DFT results

Q: What does ωB97X-D3(BJ) give for gaseous NbF4(NHtBu)⁻ (doublet, anion of: (tert-butylamido)tetrafluoroniobium)?
A: The max. bond angle F-Nb-N is 113 °.